Simulation summary

* cubic carbon ditelluride [Pa-3]: rev-vdW-DF2 theoretical band gap 1.11 eV
* SnGe11Si2 [R3m], at 4 GPa: evGW0@r²SCAN (remark: doubtful) theoretical band gap 0.49 eV
* orthorhombic Cd2MgTe3 [C222], C222-type order, 27% pairs of dissimilar atoms: DD-RSH-CAM+SOC theoretical band gap 1.51 eV
* rhombohedral CuTePSe [R3m], lattice parameters set to CuTeAsSe values: PBEsol theoretical band gap 0.15 eV
* tetragonal V2Ti5 [I4/mmm]: MS-B86bl theoretical band gap 0.00 eV
* triclinic HgCdMg4Se6 [P1]: evGW0@r²SCAN theoretical band gap 3.00 eV
* tetragonal TiCo2Si2 [I4/mmm]: HSE06 theoretical band gap 0.00 eV
* SnGeSi2O8 [P3]: r2SCAN theoretical band gap 4.12 eV
* trigonal MoW4TaC6 [P3m1]: r2SCAN theoretical band gap 0.00 eV
* BaAt2 [P-3m1]: DD-RSH-CAM theoretical band gap 4.88 eV
* orthorhombic Al2PtCo3Ir2 [Pmmm]: r²SCAN+rVV10 theoretical band gap 0.00 eV
* monoclinic Pt2TiHfS8 [P2/m]: r²SCANh theoretical band gap 1.21 eV